Calculated properties

| Crystal | Case | Functional | Remark | Theoretical forbidden energy gap of the dopant-free host [eV] |
|---|---|---|---|---|
| GaN (P63mc) with Si on 6.25% of the N sites (2.7×10²¹ cm⁻³) | periodic array of neutral dopants, at the undoped r2SCAN lattice, no spin-orbit coupling | HSE06 on r2SCAN geometries | not checked against measurements | 3.199 |